| crystal | symmetry | theory | remark | energy per atom referenced to the R-3 structure [meV/atom] |
|---|---|---|---|---|
| CaMnF6 (calcium manganese fluoride) | C2/m | RPA@r2SCAN | - | 5.91 |
| HgMoF6 (mercury molybdenum fluoride) | Fm-3m | HSE06 | doubtful: it includes the strain energy of another functional's geometry | -11.89 |
| rubidium germanium trichloride (RbGeCl3) | Pmn21 | WC | doubtful: it includes the strain energy of another functional's geometry | 7.35 |